First-principles data

Formula	Symmetry	System	Functional	Remark	Result
polar orthorhombic (Pca21) HfO2 with Ba on 3.12% of the cation sites and compensating vacancies on 1.56% of the O sites	-	(001) film, 0% biaxial strain, Hf31BaO63 SQS cell, homogeneous polarization switching with polar and spacer layers interchanged	r²SCAN+rVV10	not checked against measurements	ferroelectric switching energy barrier 64.4 meV per formula unit; ΔE between final and initial polarization states, E_final − E_initial, with dopants kept on their original sites 30.5 meV per formula unit; Ps along c (ΔP/2) 49.3 μC/cm²
CHCHO* → CHCO* + H* on W(110)	-	-	harmonic transition-state theory on rev-vdW-DF2	this method missed its lab check on barriers	base-10 logarithm of the forward reaction rate constant in s⁻¹ at 200 °C 8.0; base-10 logarithm of the forward reaction rate constant in s⁻¹ at 300 °C 8.8; base-10 logarithm of the forward reaction rate constant in s⁻¹ at 400 °C 9.5; log10(k_rev/s⁻¹) at 300 °C, per site at unit coverages 2.7
Ni(CO)4(g) + 2/3 Si3H8(g) → NiSi2(s) + 4 CO(g) + 8/3 H2(g)	-	-	CCSD(T) with measured sublimation enthalpies and rev-vdW-DF2's formation energy of the solid	-	ΔHr at 298 K 0.06 eV
CuAl2	I4/mcm	Ti_Cu center	PBEsol + defect scattering theory	not checked against measurements	direction-averaged residual resistivity per atomic percent in the dilute limit 14.3 μΩ cm per at.%